Q: What does EAM (force field) give for FeNi5Pt (Imm2)?
A: The V/N is 11.3 Å³ per atom.

Task: estimate the r2SCAN result for rocksalt tin telluride (Fm-3m, #225) (remark: doubtful: the cells may differ in a second way, such as a distortion that only some of them made, so their differences needn't come from the stated change).
Answer: calculated energy gap between occupied and unoccupied states 0.139 eV

Q: What does r2SCAN give for the (100) surface of Ba2SrGe6 (Immm) (4.7 Å film)?
A: The ⟨d<sub>NN</sub>⟩ is 2.609 Å, the z<sub>max</sub> − z<sub>min</sub> of the slab's atomic positions is 3.251 Å and the separation of the closest pair of atoms is 2.345 Å.

Task: estimate the r2SCAN result for the (100) Co<sub>3</sub>Pt surface (I4/mmm, #139) (9.0 Å film).
Answer: density of states N(E) averaged over approximately E<sub>F</sub> ± 0.2 eV 0.811 states/eV per atom, spin polarization near E<sub>F</sub> -62.34 % and largest single-site spin moment (m<sub>max</sub>) 2.132 Bohr magnetons

Q: What does vdW-DF3-opt1 give for the (001) Nb<sub>6</sub>Mo<sub>5</sub>Mn surface (Immm, #71) (20.2 Å film)?
A: The electron work function is 4.71 eV.

Task: estimate the PBEsol result for SrMgZnGa2 (I-4m2).
Answer: density of states N(E) averaged over approximately E<sub>F</sub> ± 0.4 eV 0.411 states/eV per atom, modulus of rigidity (Hill average) 33.86 GPa, VRH-averaged elastic modulus E 83.13 GPa, elastic modulus C<sub>11</sub> 94.23 GPa, elastic modulus C<sub>12</sub> 20.71 GPa and elastic modulus C<sub>13</sub> 34.67 GPa

Task: estimate the r2SCAN result for a neutral Pt-site vacancy (VPt) (site 1 of 2) in Pt<sub>4</sub>Pd<sub>5</sub>In<sub>4</sub> (P-1, #2) (26-atom cell).
Answer: density of states N(E) averaged over approximately E<sub>F</sub> ± 0.4 eV 0.406 states/eV per atom

Q: What does HSEsol give for Sr<sub>2</sub>ZnSeO<sub>6</sub> (Fm-3m, #225)?
A: The calculated electronic band gap is 2.14 eV.

Q: What does HISS give for Sr<sub>2</sub>AlO<sub>4</sub> (I4/mmm, #139)?
A: The density of states N(E) averaged over approximately E<sub>F</sub> ± 0.2 eV is 0.766 states/eV per atom.

Task: estimate the r2SCAN result for the (010) InAl<sub>4</sub>P<sub>2</sub>As<sub>3</sub> surface (Cm, #8) (6.0 Å film).
Answer: IP 5.64 eV

Q: What does r2SCAN give for HfTa2V3C6 (P4mm)?
A: The a is 3.095 Å and the cell length c is 12.99 Å.

Q: What does r2SCAN give for CaRhN (P4<sub>2</sub>/mmc, #131)?
A: The a is 3.733 Å and the cell length c is 6.957 Å.

Task: estimate the TM result for a neutral La-on-Pt antisite (site 4 of 4) in CaLa3Pt8 (R3m) (48-atom cell, from the pure elements) (remark: doubtful: it includes the strain energy of another functional's geometry).
Answer: E<sub>f</sub> 2.48 eV

Task: estimate the LDA result for the (010) Mg<sub>2</sub>CdZnSe<sub>4</sub> surface (Cm, #8) (8.3 Å film).
Answer: IP 6.30 eV

Task: estimate the PBEsol result for the (001) surface of TiFeP (Pnma) (10.1 Å film).
Answer: density of states N(E) averaged over approximately E<sub>F</sub> ± 0.2 eV 0.788 states/eV per atom, spin polarization near E<sub>F</sub> -17.09 % and largest single-site spin moment (m<sub>max</sub>) 1.558 Bohr magnetons

Q: What does AM05 give for Ga substituting for Mn in RbK2Mn2F7 (I4/mmm) (1 in 4) (remark: not the ground state; doubtful: it includes the strain energy of another functional's geometry)?
A: The substitutional energy is 0.83 eV.